First-principles data

orthorhombic Mg₃NiPt₂ (Cmmm, No. 65) / r2SCAN / field gradient Vzz (Ni) 1.94 ×10²¹ V/m² / field gradient's asymmetry (Ni) 0.07 / quadrupole coupling size (Ni) 7.59 MHz / highest NQR line (Ni) 3.80 MHz
cubic F₈RaSr₃ (Pm3̄m, No. 221) / r2SCAN / elastic constant (C11) 113 GPa / elastic constant (C12) 45.8 GPa / elastic constant (C44) 29.1 GPa
hexagonal Au₂Ga₂HfZr (P6̄m2, No. 187) / r2SCAN / nearest neighbours (Au–Ga) 2.56 Å / nearest neighbours (Hf–Au) 2.87 Å / nearest neighbours (Zr–Ga) 2.88 Å
triclinic Co₃Mg₂O₈ (P1̄, No. 2) / r2SCAN+U / mean electron mass 9.20 electron masses
tetragonal Ca₂Zn (I4/mmm, No. 139) / r2SCAN / quadrupole coupling size (Zn) 0.732 MHz / highest NQR line (Zn) 0.220 MHz
rhombohedral CsS₂Tm (R3̄m, No. 166) / r2SCAN+rVV10 / shear modulus 30.9 GPa / Young's modulus 76.9 GPa / Poisson ratio 0.24 / density 5.49 g/cm³ / hydrostatic bulk modulus 50.1 GPa / universal anisotropy index 0.62
tetragonal CoNiSi₂Zr (I4̄m2, No. 119) / r2SCAN / states at the Fermi level per eV per atom of its element (Zr 4d) 0.59 / states at the Fermi level per eV per atom of its element (Co 3d) 0.54 / states at the Fermi level per eV per atom of its element (Ni 3d) 0.27 / states at the Fermi level per eV per atom of its element (Si 3p) 0.12
triclinic B₃Fe₂Li₃MnO₉ (P1, No. 1) / r2SCAN+U shifted to the HSE06 gap / refractive index at long wavelengths 1.74 / electronic permittivity 3.04 / refractive index at 589 nm 1.77 / birefringence at long wavelengths 0.045 / birefringence at 589 nm 0.047 / Abbe number 41
rhombohedral Li₆O₆U (R3̄m, No. 166) / r2SCAN / distance to the next valence band 0.00 eV
orthorhombic B₂MoNiW (Imm2, No. 44) / r2SCAN / interband ε2 (0.5 eV) 76 / interband ε2 (0.75 eV) 52 / interband ε2 (1 eV) 41 / interband ε2 (1.25 eV) 35 / interband ε2 (1.5 eV) 28 / interband ε2 (2 eV) 27
monoclinic MnRhTe₄ (P2/m, No. 10) / r2SCAN+rVV10 / nearest neighbours (Rh–Te) 2.65 Å / nearest neighbours (Mn–Te) 2.70 Å
CsHSO4 (P21/c) / r2SCAN / elastic constant (C44) 13.3 GPa / elastic constant (C55) 8.2 GPa / elastic constant (C66) 4.7 GPa / elastic constant (C15) -0.3 GPa / elastic constant (C25) 0.8 GPa / elastic constant (C35) 1.7 GPa